DFT results

compound	space group	method	result
orthorhombic BaSiSe₃	No. 62	r²SCAN	ρ 4.74 g/cm^3; decomposition energy (negative if stable) 49 meV/atom; E_coh per atom 4.16 eV atom⁻¹
triclinic K₂Au₃Si₄O₈	No. 2	r²SCAN	ρ 5.17 g/cm^3; decomposition energy (negative if stable) 206 meV/atom; E_coh per atom 5.21 eV atom⁻¹; density of states at the Fermi level 0.05 per eV per atom
orthorhombic Ag₂GeO₃	No. 19	r²SCAN	ρ 6.50 g/cm^3; decomposition energy (negative if stable) 15 meV/atom; E_coh per atom 4.00 eV atom⁻¹
rhombohedral Y₃MgNi₂Bi₄	No. 160	HSE06+D3	ρ 8.63 g/cm^3
monoclinic Pb₂MgNb₂O₁₀	No. 4	r²SCAN	ρ 6.96 g/cm^3; decomposition energy (negative if stable) 45 meV/atom; E_coh per atom 5.35 eV atom⁻¹
orthorhombic Er₅Rh₂B₈	No. 71	r²SCAN	ρ 9.66 g/cm^3; decomposition energy (negative if stable) 133 meV/atom; density of states at the Fermi level 0.35 per eV per atom
monoclinic CaYAlTiO₆	No. 7	r²SCAN	ρ 4.68 g/cm^3; decomposition energy (negative if stable) 9 meV/atom; E_coh per atom 6.69 eV atom⁻¹
orthorhombic ordered InSb₀.₂₅As₀.₇₅	No. 31	r²SCAN+rVV10	ρ 5.64 g/cm^3; decomposition energy (negative if stable) 17 meV/atom; E_coh per atom 3.12 eV atom⁻¹
Ca2Hf3S8	Pbam	r²SCAN	ρ 4.51 g/cm^3; decomposition energy (negative if stable) 19 meV/atom; E_coh per atom 5.60 eV atom⁻¹
trigonal Ni₈CoGe₇Te₈O₄₈	No. 149	r²SCAN+U	ρ 6.18 g/cm^3; decomposition energy (negative if stable) 23 meV/atom
orthorhombic Tb₃Pd₃Ga₈	No. 71	r²SCAN	ρ 8.91 g/cm^3; decomposition energy (negative if stable) 0 meV/atom; density of states at the Fermi level 0.38 per eV per atom
hexagonal Nd₂Si₃O₉	No. 193	r²SCAN	ρ 4.27 g/cm^3; decomposition energy (negative if stable) 47 meV/atom